Calculated properties

Within r2SCAN+rVV10 with HSE06 band edges, W vacancy in WMoSe4 (space group P-6m2) (in the growth that favours it most) (remark: further charges may be stable) is found to have a formation energy (EF = Eg/2) of 3.30 eV. Mg on Sc's site in double perovskite Ba2ScTaO6 (space group Fm-3m) was studied in r2SCAN with HSE06 band edges, where its unpaired-electron count n_unp at a net charge of +2 equals 1, its unpaired-electron count n_unp at a net charge of +1 equals 0.00, its unpaired-electron count n_unp at a net charge of 0 equals 1 and its unpaired-electron count n_unp at a net charge of -1 equals 0.00.